WZ AlAs, neutral Vac_As defect, 36-atom host supercell / DFT (r2SCAN) / theoretical widest gap near the Fermi level: 1.040 eV / theoretical gap between filled and empty levels: 0.000 eV [experiment: undoped AlAs (F-43m): band gap = 2.17 eV (300 K)]